Calculated properties

Compound  Space group  System  Functional  Result
Nb3Te2  I4/mmm, No. 139  iodine at the tellurium position, 1 in 10  r2SCAN+D3(BJ)  a-axis lattice constant 3.497 angstrom; lattice constant c 18.27 angstrom; mean dopant-site bond length (CN = 5) 2.951 angstrom; change in average atomic volume 0.548 %
Ca2InGa3Al4  P-4m2, No. 115  -  r2SCAN meta-GGA  a-axis lattice constant 4.384 angstrom; lattice constant c 10.96 angstrom